First-principles data

Formula  Symmetry  Theory  Density of states N(E) averaged over approximately E_F ± 0.4 eV [states/eV per atom]
AlRu₄TaTi₂  R3m, rhombohedral  HSE12  0.030